Calculations on Be on Si's site in amorphous SiO2 (mean over sites, Fermi level at the valence band's top, against hcp Be and Si) with DFT-r2SCAN (remark: the same calculation in HSE06 failed its lab check; a learned potential made the glass) yield a formation energy (charge 0) of 6.01 eV, a formation energy (charge -1) of 7.74 eV and a formation energy (charge -2) of 10.89 eV.
With r2SCAN with HSE06's shift, we obtain for melt-quenched amorphous Ge₃₅Sb₂₅S₄₀ (remark: a learned potential made the glass; this method failed a lab check: Tauc gap, between like materials) a calculated Tauc gap of 0.632 eV.